Crystal & Symmetry & System & Theory & Remark & Result \\
\hline
triclinic Ta$_{3}$W$_{2}$Mo$_{2}$ & P-1 & (010) slab, film 17.9 angstroms in thickness & vdW-DF3-opt1 & doubtful: a label or description may not fit the structure that was computed & E$_{vac}$ − E$_{F}$ 4.53 eV \\
PtPdNi2 & R-3m & - & HSE06 & - & D(E) averaged from about 0.2 eV below to about 0.2 eV above E$_{F}$ 0.262 states/eV per atom; spin polarization P close to the Fermi level -8.70 %; maximum spin magnetic moment on a single atom 1.145 Bohr magnetons \\
tetragonal Ca$_{2}$ZrPt$_{3}$Ge$_{4}$ & P-4m2 & arsenic on the germanium site (As$_{\mathrm{Ge}}$) (site 2 of 3), 25% As-doped & HSE06 & - & D(E) averaged from about 0.4 eV below to about 0.4 eV above E$_{F}$ 0.331 states/eV per atom \\
trigonal Ni$_{2}$CuIn$_{2}$ & P-3m1 & - & N12 & - & D(E) averaged from about 0.2 eV below to about 0.2 eV above E$_{F}$ 0.545 states/eV per atom \\
trigonal Y$_{3}$Ag$_{2}$Al & P-3m1 & (10-10) slab, film 13.1 angstroms in thickness & rev-vdW-DF2 & - & computed energy gap 0.00 eV \\
monoclinic CuGe$_{2}$As$_{3}$ & Cc & silicon on the germanium site (Si$_{\mathrm{Ge}}$) (site 1 of 2), 1/12 substitution & LDA & - & computed E$_{LUMO}$ − E$_{HOMO}$ 0.000 eV \\
hexagonal Mg$_{3}$PtAl$_{3}$Ge$_{2}$ & P-62m & lead on the germanium site (Pb$_{\mathrm{Ge}}$), 1/6 substitution & PET-OMat-S (machine-learned potential) & - & substitutional energy 1.09 eV \\
monoclinic GeSi$_{2}$ & P2/m & phosphorus on the silicon site (P$_{\mathrm{Si}}$) (next to 2 Ge and 2 Si), 1/16 substitution & PBEsol & - & substitutional energy 0.23 eV \\
trigonal Y$_{3}$PS$_{2}$ & P-3m1 & - & MS-PBEl & - & computed energy gap 0.00 eV \\
rhombohedral In$_{4}$Al$_{4}$PAs$_{7}$ & R3m & neutral indium-site vacancy (V$_{\mathrm{In}}$) (site 1 of 4), 48-site supercell & LDA & doubtful & net magnetic moment of the simulation cell (spin only) 0.992 Bohr magnetons \\
monoclinic Ti$_{2}$STe$_{3}$ & Pm & nanosheet, 2L & rVV10 & doubtful & E$_{vac}$ − E$_{F}$ 5.08 eV \\
VCrIr6 & P-6m2 & - & r²SCAN & - & D(E) averaged from about 0.4 eV below to about 0.4 eV above E$_{F}$ 0.621 states/eV per atom \\
NbPtCu & P-6m2 & (11-20) surface, 6.5 Å film & r2SCAN+SOC & - & D(E) averaged from about 0.2 eV below to about 0.2 eV above E$_{F}$ 0.753 states/eV per atom \\
trigonal TiPt$_{2}$S$_{2}$Se$_{4}$ & P-3m1 & neutral titanium-on-platinum antisite (Ti$_{\mathrm{Pt}}$), 36-site supercell & TPSS & doubtful: the average over energy may be far from the value at the Fermi level itself, and can even change the other way & D(E) averaged from about 0.4 eV below to about 0.4 eV above E$_{F}$ 0.386 states/eV per atom \\
GeAl2O4 & Ama2 & - & HSE06 & - & computed widest band gap in the vicinity of the Fermi level 5.295 eV; computed E$_{LUMO}$ − E$_{HOMO}$ 5.295 eV \\
VNbO4 & Cmm2 & (010) surface, 10.0 Å film & PBEsol & - & mean nearest-neighbour distance 1.916 Å; separation of the film's two opposite outermost atomic planes 9.264 Å; min. internuclear distance 1.790 Å \\